## Pd₁₂Sb₃V (P4/mmm, no. 123)
DFT (r2SCAN) results
density of states at the Fermi level with spin-orbit coupling: 0.35 per eV per atom